Simulation summary

## ordered Sn0.5Ge0.5F4 in C2/m, no. 12
HSE06 results
calculated least direct gap: 6.41 eV
calculated band gap with spin-orbit coupling: 6.41 eV

## Ba3ScRuAsO4 in P4/nmm, no. 129
r2SCAN+rVV10 results
formation energy: -2.7 eV per atom